Calculated properties

monoclinic Cu4Mg3Ta2O10 (C2/m, no. 12), element: O by r2SCAN, with a core hole → average O 1s core-electron binding energy (CEBE) in the core-hole approach 530.24 eV, largest O 1s core-level shift between any two sites 0.27 eV
trigonal K3TmV2O8 (P-3m1, no. 164) by r2SCAN, with a core hole → average O 1s core-electron binding energy (CEBE) in the core-hole approach 527.92 eV, largest O 1s core-level shift between any two sites 0.29 eV
triclinic ScCO3(OH) (P-1, no. 2), element: O by r2SCAN, with a core hole → average O 1s core-electron binding energy (CEBE) in the core-hole approach 531.31 eV, largest O 1s core-level shift between any two sites 5.94 eV
tetragonal samarium vanadate (SmVO4) (I41/amd, no. 141) by r2SCAN, with a core hole → average O 1s core-electron binding energy (CEBE) in the core-hole approach 527.77 eV, largest O 1s core-level shift between any two sites 0.00 eV